With DFT (r2SCAN), we obtain for SrCuAgSn$_2$ (I$\bar{4}$m2, tetragonal) a calculated SOC-corrected band gap of 0.00 eV.